* CuZn₂ScO₄ (space group No. 164): r2SCAN+rVV10 G-modulus 44 GPa, Young's modulus 122 GPa
* CaSe₂ (space group No. 205): r2SCAN+rVV10 total magnetic moment per atom 0.00 Bohr magnetons per atom
* BaLaPd₂ (space group No. 11): DFT-r2SCAN ΔHf -0.71 eV/atom
* NbSeS (space group No. 164): r2SCAN+rVV10 mass density 5.38 g cm⁻³, energy above the convex hull of competing phases 11 meV/atom, atomization energy per atom 5.30 eV/atom, DOS at EF 0.39 per eV per atom
* Th₇Co₄Ge₂Si₇ (space group No. 11): DFT-r2SCAN largest atomic magnetic moment 0.71 Bohr magnetons, magnetization 0.00 T, modulus of the electron spin polarization P(EF) 0.00 %
* CuNiF6 (space group R-3): r2SCAN+U+rVV10 mass density 4.52 g cm⁻³, energy above the convex hull of competing phases 24 meV/atom
* trizinc tellurate (Zn₃TeO₆) (space group No. 148): DFT-r2SCAN total magnetic moment per atom 0.00 Bohr magnetons per atom
* NaLi2In4Rh5F30 (space group P-3), (0001) surface, another cut: DFT-r2SCAN (remark: may be polar) specific surface energy 1.25 J m-2
* iron monosilicide (FeSi) (space group No. 221), Hᵢ: DFT-r2SCAN interstitial hydrogen binding energy -1.98 eV, relaxation volume of one H interstitial 4.1 Å^3, change in total magnetic moment of the cell on adding one H atom 1.06 Bohr magnetons
* NbCoSi(112) surface (space group No. 62), no spin: DFT-r2SCAN specific surface energy 2.70 J m-2
* Li3PSe4 (space group Pmn21): DFT-r2SCAN mean atomic volume 23.2 Å³ per atom
* cubic strontium difluoride: a fit to the RPA's screening (on r2SCAN's bands) inverse screening radius 1.46 Å⁻¹
* AgNi₂CoO₆ (space group No. 12): r2SCAN+U+rVV10 ΔHf -0.78 eV/atom
* Zn₁₅Hf₁₆SnO₄₈ (space group No. 146): DFT-HSE06 total magnetic moment per atom 0.00 Bohr magnetons per atom
* Zn2Ni(BF4)2F6 (space group R-3), (0001) surface: r2SCAN+rVV10 ionization potential (semilocal DFT) 11.14 eV, E_vac − E_CBM (semilocal DFT) 9.17 eV
* Ga₂ZrO₅ (space group No. 63): DFT-HSE06 calculated band-gap energy 5.28 eV
* CrSb2O6 (space group C2/c): a learned potential, on slabs that it relaxed and DFT didn't mean surface energy γ of the equilibrium morphology (slabs relaxed by ML force field, not by DFT) 1.29 J m-2, percentage area of the dominant form in the equilibrium habit, from slabs optimised with a machine-learned interatomic potential and not DFT 37 %, flatness of the Wulff polyhedron based on surface slabs relaxed only with a machine-learned force field 1.4, Wulff shape elongation (MLIP-relaxed slabs, no DFT relaxation) 1.15, Wulff shape sphericity (MLIP-relaxed slabs, no DFT relaxation) 0.89
* Ca₄Sb₆O₁₉ (space group No. 197): DFT-r2SCAN bulk elastic modulus 111 GPa
* Cs₂ZrTe₃O₁₂ (space group No. 166): DFT-r2SCAN total magnetic moment per atom 0.00 Bohr magnetons per atom
* Bi₂GeTeO₈ (space group No. 13): DFT-HSE06 calculated band-gap energy 4.16 eV
* Ni₂Ir₃Zn₃ (space group No. 123): DFT-PBEsol mass density 14.57 g cm⁻³, energy above the convex hull of competing phases 14 meV/atom, DOS at EF 0.43 per eV per atom
* HfSnSe₄ (space group No. 26): r2SCAN+rVV10 ΔHf -0.94 eV/atom
* Pt₃Au₃Zn₂Al₄(11-21) surface (space group No. 164): DFT-r2SCAN specific surface energy 1.04 J m-2
* Ca₅Pb₆Bi₄Te₁₈(001) surface (space group No. 12): r2SCAN+rVV10 work function φ 5.96 eV
* CoRh2Cd (space group Fm-3m): DFT-r2SCAN bulk elastic modulus 183 GPa
* Ti₂RuAu₂ (space group No. 139): DFT-r2SCAN mean atomic volume 15.9 Å³ per atom
* Sr₃CuAsTe₂ (space group No. 194): DD-r2SCANH with spin-orbit coupling calculated band-gap energy 1.56 eV
* MgRhP (space group Pnma): DFT-r2SCAN ΔHf -0.80 eV/atom
* Sn2O3 (space group Pca21): DFT-HSE06 calculated smallest direct gap 2.74 eV, calculated band-gap energy (incl. SOC) 2.34 eV
* NaLi₆Pb₈Cl₂₄(100) surface (space group No. 5): DFT-r2SCAN IP 7.13 eV
* Zn₂SiS₄ (space group No. 82): DD-RSH-CAM with spin-orbit coupling offset of the lowest direct gap above the band gap calculated with DD-RSH-CAM 0.13 eV
* GaTh₂N₂ (space group No. 129): DFT (LDA) mass density 11.33 g cm⁻³, energy above the convex hull of competing phases 99 meV/atom, DOS at EF 0.37 per eV per atom